Simulation summary

[DFT (PBEsol)] orthorhombic Al5Pt3Ti [Imm2, no. 44], ε_[100] = +3%, uniaxial: calculated band gap = 0.00 eV
[DFT (r2SCAN)] cubic CrMnBa2O6 [Fm-3m, no. 225], under 10 GPa: average DOS within approximately ±0.2 eV of the Fermi level = 0.534 states/eV per atom, spin polarization near E_F = 100 %, largest local magnetic moment (spin contribution) = 2.650 Bohr magnetons
[HSE06+D3] Xe [Im-3m], at 4.5 GPa: calculated band gap = 7.51 eV [experiment: Xe (solid, Fm-3m) at ambient pressure: band gap 9.3 eV (55 K)]
[DFT (r2SCAN)] monoclinic CrNiF5 [C2/c, no. 15]: calculated band gap = 2.07 eV
[LAK] Pd2Al [Pnma]: average DOS within approximately ±0.4 eV of the Fermi level = 0.362 states/eV per atom
[DFT (r2SCAN)] orthorhombic AlPt2 [Pnma, no. 62], -1.2% (010) biaxial strain: atomic volume = 14.4 Å³/atom
[HSE06+D3(BJ)] PdTe2Br6 [P-1], at 8 GPa: calculated minimum direct band gap = 1.861 eV, hole effective mass (harmonic mean over directions) = 0.705 mₑ
[hybrid DFT (HSE06)] hexagonal NiInCo4 [P-6m2, no. 187]: total magnetic moment per atom = 1.57 μ_B/atom
[hybrid DFT (HSE06)] orthorhombic CoRuMoSi3 [Pmm2, no. 25]: calculated band gap = 0.00 eV
[LAK] rhombohedral GaTa2Se2 [R-3m, no. 166]: average DOS within approximately ±0.2 eV of the Fermi level = 0.421 states/eV per atom
[MS-B86bl] hexagonal GaB5N4P2 [P-6m2, no. 187] (remark: doubtful): electron band mass = 0.41 mₑ
[PET-OMat-S (machine-learned potential)] orthorhombic In5GaAs3Sb3 [Pmm2, no. 25]: atomic volume = 31.9 Å³/atom